{"compound": "Al₃W", "space_group": "I4/mmm, tetragonal", "method": "RPBE", "volume [Å³ per atom]": 15.3}